Computed values

HISS + one-dimensional multiphonon theory with HSE06 coupling gives the C vacancy next to substitutional Ge on the Si site in 4H-SiC (P63mc) (Si_h–C_k site pair, total magnetization 1 μ_B (q = -1) and 0 μ_B (q = -2)) (remark: depends on where the coupling is taken; such values missed their lab check badly, and real capture can be far faster) a direct non-radiative multiphonon capture cross-section for electrons at 300 K, defect initially in charge state -1 of 6.8e-19 cm². HISS + one-dimensional multiphonon theory with HSE06 coupling gives the N self-interstitial next to substitutional In on the Ga site in alpha-GaN (net spin moment: 1 μB for charge +2, 2 μB for charge +1) (remark: the pair isn't bound at some charges; depends on where the coupling is taken; such values missed their lab check badly, and real capture can be far faster) a direct MPE hole capture cross section at 300 K (initial charge +1) of 2.8e-17 cm². r2SCAN + one-dimensional multiphonon theory with HSE06 coupling predicts that a H interstitial next to substitutional Ti on the Al site in wurtzite AlN (P63mc) (total magnetization (μB): 0 for q = +2, 1 for q = +1, metastable minimum for q = +2) (remark: one charge is never the lowest (negative U); the pair isn't bound at some charges; from an extrapolated curve; other routes probably dominate; depends on where the coupling is taken; such values missed their lab check badly, and real capture can be far faster) has a direct non-radiative multiphonon capture cross-section for electrons at 300 K, defect initially in charge state +2 of 1.2e-20 cm². HISS + one-dimensional multiphonon theory with HSE06 coupling gives substitutional Ir in diamond (C) (net spin moment: 1 μB for charge 0, 0 μB for charge -1) (remark: from an extrapolated curve; such values missed their lab check badly, and real capture can be far faster) a direct non-radiative multiphonon capture cross-section for electrons at 300 K, defect initially in charge state 0 of 2.3e-20 cm². DD-r2SCAN + one-dimensional multiphonon theory with HSE06 coupling predicts that the Ga vacancy next to substitutional Ca on the Ga site in beta-Ga2O3 (C2/m) (on a 4-coordinated Ga (⟨Ga–O⟩ = 1.84 Å) and a 6-coordinated Ga (⟨Ga–O⟩ = 2.00 Å), M = 2 μB (q = +2) and 1 μB (q = +1), metastable structure at q = +2, +1) (remark: one charge is never the lowest (negative U); the same atoms are lower as another defect; may be a broken-symmetry spin state; the host also self-traps holes; from an extrapolated curve; the repulsion is overstated; such values missed their lab check badly, and real capture can be far faster) has a direct MPE hole capture cross section at 300 K (initial charge +1) of 5.6e-20 cm². HSE06 + one-dimensional multiphonon theory gives C on Si's site next to a vacancy of N in beta-Si3N4 (P63/m) (on the N site with 3 Si neighbours at a mean 1.73 Å, net spin 1 μB at charge +2 and 0 μB at charge +1) (remark: one charge is never the lowest (negative U); such values missed their lab check badly, and real capture can be far faster) a direct MPE hole capture cross section at 300 K (initial charge +1) of 5.7e-23 cm², a direct MPE hole capture cross section at 450 K (initial charge +1) of 1.3e-21 cm², a C_p (300 K, direct multiphonon capture, defect charge q = +1 before capture) of 6.6e-16 cm³/s and an activation energy of the hole capture cross section near 300 K for charge state +1 of 0.22 eV. HSE06 + one-dimensional multiphonon theory predicts that substitutional Ni on the Zr site in monoclinic ZrO2 (net spin moment: 1 μB for charge -1, 2 μB for charge -2) (remark: the host also self-traps holes; from an extrapolated curve; near or past the s-wave limit, so it only shows fast capture; depends on where the coupling is taken; such values missed their lab check badly, and real capture can be far faster) has a direct MPE hole capture cross section at 300 K (initial charge -2) of 3e-14 cm², a direct MPE hole capture cross section at 150 K (initial charge -2) of 5.1e-14 cm², a direct MPE hole capture cross section at 450 K (initial charge -2) of 2.3e-14 cm², a C_p (300 K, direct multiphonon capture, defect charge q = -2 before capture) of 1.9e-07 cm³/s and an activation energy of the hole capture cross section near 300 K for charge state -2 of -0.02 eV. DD-r2SCAN + one-dimensional multiphonon theory with HSE06 coupling predicts that the O vacancy next to substitutional Mg on the Hf site in monoclinic HfO2 (P21/c) (4-coordinate O site, mean O–Hf bond length 2.20 Å, spin-only moments 1 μB (charge -1) and 0 μB (charge -2), charge -1 in a higher-lying local minimum) (remark: depends on where the coupling is taken; such values missed their lab check badly, and real capture can be far faster) has a direct non-radiative multiphonon capture cross-section for electrons at 300 K, defect initially in charge state -1 of 3.6e-19 cm². HISS + one-dimensional multiphonon theory with HSE06 coupling predicts that a H interstitial next to substitutional Mg on the Hf site in ordered Hf0.5Zr0.5O2 (Pc) (total magnetization (μB): 1 for q = +2, 0 for q = +1, metastable minimum for q = +1) (remark: the host also self-traps holes; such values missed their lab check badly, and real capture can be far faster) has a direct MPE hole capture cross section at 300 K (initial charge +1) of 1.1e-16 cm². r2SCAN + one-dimensional multiphonon theory with HSE06 coupling predicts that substitutional N next to substitutional B in diamond cubic Si (net spin moment: 0 μB for charge 0, 1 μB for charge -1) (remark: such values missed their lab check badly, and real capture can be far faster) has a direct non-radiative multiphonon capture cross-section for electrons at 300 K, defect initially in charge state 0 of 1.9e-14 cm². HSE06 + one-dimensional multiphonon theory predicts that a H interstitial next to substitutional N on the As site in zinc-blende GaAs (F-43m) (total magnetization (μB): 1 for q = 0, 0 for q = -1, metastable minimum for q = -1) (remark: from an extrapolated curve; other routes probably dominate; such values missed their lab check badly, and real capture can be far faster) has a direct MPE hole capture cross section at 300 K (initial charge -1) of 1.1e-24 cm², a direct MPE hole capture cross section at 450 K (initial charge -1) of 4.1e-22 cm² and a C_p (300 K, direct multiphonon capture, defect charge q = -1 before capture) of 1.6e-17 cm³/s.